RPBE//r2SCAN+rVV10 run on pristine amorphous Al2O3 surface, reaction AlCl3(CO)* + CO(g) → AlCl3(CO)2* at a top Al atom (originally bonded to 3 O), 1.11 nm² cell (remark: not checked against measurements; a state may be metastable; one patch of a glass that a learned potential made) finished: reaction energy of the ligand's uptake = 0.21 eV
ωB97M-V//r2SCAN+rVV10 run on fluorinated In2O3(111) surface of the bixbyite phase at a F coverage of 3.4 nm⁻², reaction In* + F* + HI(g) → InI* + HF(g) at a top In atom (originally bonded to 3 O and 3 F), 1.78 nm² cell (remark: not checked against measurements) finished: reaction energy of the ligand's uptake = -0.66 eV
RPBE//r2SCAN+rVV10 run on α-phase AlF3(11-20), reaction Al* + CO(g) → Al(CO)* at a top Al atom (originally bonded to 5 F), 1.39 nm² cell (remark: not checked against measurements) finished: reaction energy of the ligand's uptake = -0.39 eV
ωB97M-V//r2SCAN+rVV10 run on MgF2(110), reaction MgH* + F* + H2(g) → MgH2* + HF(g) at a top Mg atom (originally bonded to 5 F), 1.58 nm² cell (remark: not checked against measurements; a state may be metastable) finished: reaction energy of the ligand's uptake = 2.51 eV
rev-vdW-DF2//r2SCAN+rVV10 run on adsorbate-free m-HfO2(-111), reaction Hf(CH3COO)3* + CH3COOH(g) → Hf(CH3COO)4* + H* (on O) at a top Hf atom (originally bonded to 6 O), 1.31 nm² cell (remark: not checked against measurements; a state may be metastable; crowded by its periodic images; the last uptake includes an O atom's return to its site) finished: reaction energy of the ligand's uptake = -0.58 eV
ωB97M-V//r2SCAN+rVV10 run on fluorine-passivated β-Ga2O3(010) with 11.6 fluorine atoms per nm², reaction Ga* + F* + Al(CH3)3(g) → Ga(CH3)* + AlF(CH3)2(g) at a top Ga atom (originally bonded to 3 F and 2 O), 1.37 nm² cell (remark: not checked against measurements; the surface is metastable, as it has a lower form) finished: reaction energy of the ligand's uptake = -1.11 eV
RPBE//r2SCAN+rVV10 run on amorphous HfO2 surface with an F coverage of 6.7 nm⁻², reaction Hf(C2H5)2* + F* + C2H6(g) → Hf(C2H5)3* + HF(g) at a top Hf atom (originally bonded to 5 F and 1 O), 1.19 nm² cell (remark: not checked against measurements; a state may be metastable; one patch of a glass that a learned potential made; the surface is metastable, as it has a lower form) finished: reaction energy of the ligand's uptake = 3.21 eV
HSE06-D3(BJ)//r2SCAN+rVV10 run on amorphous HfF4 (a-HfF4), reaction Hf(hfac)2* + F* + Hhfac(g) → Hf(hfac)3* + HF(g) at a top Hf atom (originally bonded to 6 F), 1.39 nm² cell (remark: not checked against measurements; a state may be metastable; crowded by its periodic images; includes a rearrangement of the surface; one site of one small amorphous model) finished: reaction energy of the ligand's uptake = 0.97 eV
ωB97M-V//r2SCAN+rVV10 run on (-111) surface of β-ZrF4, reaction ZrCl* + F* + HCl(g) → ZrCl2* + HF(g) at a top Zr atom (originally bonded to 6 F), 1.80 nm² cell (remark: not checked against measurements) finished: reaction energy of the ligand's uptake = 0.52 eV
ωB97M-V//r2SCAN+rVV10 run on NiCl2(10-14) slab, reaction Ni* + dmpe(g) → Ni(dmpe)* (dmpe = 1,2-bis(dimethylphosphino)ethane) at a top Ni atom (originally bonded to 5 Cl), 1.44 nm² cell (remark: not checked against measurements) finished: reaction energy of the ligand's uptake = -2.61 eV
rev-vdW-DF2//r2SCAN+rVV10 run on ScF3(100) at its fivefold site, reaction Sc(OCH3)2* + F* + Si(CH3)3(OCH3)(g) → Sc(OCH3)3* + SiF(CH3)3(g) at a top Sc atom (originally bonded to 5 F), 1.62 nm² cell (remark: not checked against measurements; a state may be metastable) finished: reaction energy of the ligand's uptake = 0.33 eV
r2SCAN+rVV10 run on amorphous AlOF, reaction Al(OCH3)* + F* + CH3OH(g) → Al(OCH3)2* + HF(g) at a top Al atom (originally bonded to 4 F and 2 O), in a rebuilt form of the surface, 1.39 nm² cell (remark: not checked against measurements; one site of one small amorphous model) finished: reaction energy of the ligand's uptake = 0.17 eV